{"formula": "clean (0001) surface of ruthenium", "case": "surface Ru atom (bonded to H and 9 Ru; level with the adsorbate-free surface's top heavy atom; one of 2 alike) beside reacted HCOOH (split into CHO2 (on Ru) and H (on Ru)), coverage 0.99 per nm²", "xc": "RPBE ΔSCF on r2SCAN+rVV10 geometries", "remark": "other products may be lower", "core-level Ru 3d5/2 binding energy (from the Fermi level, calibrated to one measured line) [eV]": 279.62, "core-level Ru 3d5/2 binding-energy shift (relative to the substrate's own line) [eV]": -0.38}